First-principles data

Within DFT (r2SCAN), Ag$_2$LiSbSeS$_3$ in P2$_1$/c is found to have a formation energy of -0.41 eV/atom. tetragonal triiron boride in I$\bar{4}$ was studied in DFT (r2SCAN), where its calculated band gap equals 0.00 eV. K5Na2Ca2Te3 in P-3m1 (spin-orbit: if heavy) was studied in the bands' velocities (r²SCAN, with PBEsol's spin-orbit correction), where its plasma energy in r2SCAN, with any correction for spin-orbit coupling equals 2.69 eV. Within hybrid DFT (HSE06), Cu$_2$CeSrO$_4$ in P2/m (temperature: 300, grain: 50) is found to have a lattice thermal conductivity in its best direction at 300 K by the Boltzmann equation in HSE06 of 17.88 W/(m K), a mean lattice thermal conductivity with one isotope of each element at 300 K by the Boltzmann equation in HSE06 of 12.28 W/(m K), a share of the heat-carrying phonons' scattering that is by four-phonon collisions at 300 K by the Boltzmann equation in HSE06 of 7.5 %, a free path beyond which half of the heat is carried at 300 K by the Boltzmann equation in HSE06 of 101.9 nm, a lattice thermal conductivity along a at 300 K by the Boltzmann equation in HSE06 of 9.00 W/(m K) and a lattice thermal conductivity along b at 300 K by the Boltzmann equation in HSE06 of 9.63 W/(m K). Ge$_4$SiO$_4$Se$_6$ in I$\bar{4}$ was studied in DFT (r2SCAN), where its net magnetic moment equals 0.00 μB/atom. Be$_5$CO$_5$(010) in Pmn2$_1$ was studied in DFT (r2SCAN), where its surface energy equals 0.05 J/m2. Within DFT (r2SCAN), Ga$_3$Hg$_2$Cu$_3$Ge$_4$Te$_{16}$ in P$\bar{4}$ is found to have a shear modulus of 17 GPa and a Young's modulus of 44 GPa. Within DFT (r2SCAN), Na9Sr(CN2)5(N3) in P4/mmm (remark: without LO-TO splitting) is found to have a highest zone-center phonon frequency of 2151 cm-1. Al$_6$Mn$_3$C$_2$ in I4/mmm was studied in DFT (r2SCAN), where its formation energy equals -0.14 eV/atom. Within DFT (r2SCAN), Sc$_3$Ag$_3$YNaSe$_8$ in R$\bar{3}$m (carriers: holes, per-atom: 0.05) is found to have a superconducting temperature with 0.05 holes per atom in r2SCAN of 1.7 K, a superconducting temperature by anisotropic theory with 0.05 holes per atom in r2SCAN of 1.7 K, an electron-phonon coupling λ with 0.05 holes per atom in r2SCAN of 0.62 and a logarithmic mean energy of the phonons that couple with 0.05 holes per atom in r2SCAN of 6.8 meV. Within HSE06 with spin-orbit coupling, mercuric selenide in P$\bar{3}$m1 is found to have a band gap by HSE06 with spin-orbit coupling of 0.06 eV, an inversion energy by HSE06 (negative if inverted) of 0.17 eV and a topological band gap by HSE06 of 0.00 eV. Sn$_2$Ti$_5$Cu$_7$Na$_{14}$O$_{28}$ in P$\bar{1}$ was studied in r²SCAN+U, where its density equals 4.63 g/cm³ and its energy above competing phases equals 33 meV/atom.